First-principles data

formula	space group	system	theory	remark	result	experiment
L12 AuAg3	-	-	HISS	-	V/N 17.6 Å3/atom	-
Cu4ZrS4	I-42m	(001) surface, 5.3 Å film	DFT-r2SCAN	-	surface energy per unit area 0.37 J m-2	-
stannite Cu2CdSnSe4	I-42m, No. 121	point defect Bi_Sn, 1 of 4 replaced	DFT-r2SCAN	-	substitution energy 1.03 eV	-
(100) NiAuSn6 surface	C2/m, No. 12	slab thickness = 9.4 Å	optPBE-vdW	doubtful: it includes the strain energy of another functional's geometry	surface energy per unit area 0.59 J m-2	-
(110) MnFe3PtNi3 surface	P4mm, No. 99	slab thickness = 3.7 Å	DFT-HSE06	-	theoretical bandgap 0.00 eV	-
CsZnCd3PAs2	Fmmm, No. 69	-	N12	doubtful: the gap is so narrow that the bands may be inverted	m_e* 0.20 m_e	-
HfTa3C4	Cmmm, No. 65	point defect O_i^×, 32-atom host supercell	r2SCAN+D3(BJ)-ATM	-	density of states within about 0.4 eV of the Fermi energy 0.258 states/eV per atom	-
ScZrTi2P2	I4mm, No. 107	point defect Vac_P^× (next to 4 Sc, 4 Ti and 1 Zr), 30-atom supercell, elemental reference states	r2SCAN+D3(BJ)	-	defect formation enthalpy ΔH_f 5.34 eV	-
In2SbP	P-4m2, No. 115	-	MACE-MPA-0 (machine-learned potential)	-	G_VRH 19.05 GPa; Hill Young's modulus E_H 50.61 GPa; mixing enthalpy with respect to F-43m InP and F-43m InSb 35.40 meV/atom; isotropic Poisson ratio (VRH) 0.328; v_L (polycrystal) 3.828 km s⁻¹; v_t (polycrystal) 1.935 km s⁻¹	-
LaFI2	P63/mmc, No. 194	-	SevenNet-0+D3(BJ) (machine-learned potential)	without LO-TO splitting	highest-frequency Γ mode without LO–TO splitting 205 cm-1	-
ZrAuIn	P63/mmc, No. 194	-	r2SCAN+SOC	-	density of states within about 0.2 eV of the Fermi energy 0.316 states/eV per atom	-
cubic Sc2O3	Ia-3	Ca substituting for Sc (site 1 of 2), 1 in 16	r2SCAN-L	-	theoretical widest DOS gap near the Fermi level E_F 4.028 eV; theoretical E_LUMO − E_HOMO 0.000 eV	undoped Sc2O3 (Ia-3): band gap 5.7 eV